copper (Fm-3m), densely packed step exposing a triangular microfacet (step B) on the (111) facet, unreconstructed, one layer high, from the vicinal (553) surface with terraces 9.5 Å wide | DFT (PBEsol) (remark: such dipoles came out smaller than the few measured ones) | step-edge dipole p_step per unit cell along the step (positive if the work function drops) 0.141 D
nickel monoaluminide (Pm-3m), [1-10] step on the (110) surface, unreconstructed, one layer high, from the vicinal (2 2 -1) surface with terraces 5.7 Å wide, second lowest-energy edge termination in PBEsol at midway chemical potentials, whose least coordinated atom is Ni with 7 neighbours, with 0.5 fewer Al atoms per period than the crystal and its terraces would have | RPBE on rescaled PBEsol geometries (remark: such dipoles came out smaller than the few measured ones) | step-edge dipole p_step per unit cell along the step (positive if the work function drops) 0.106 D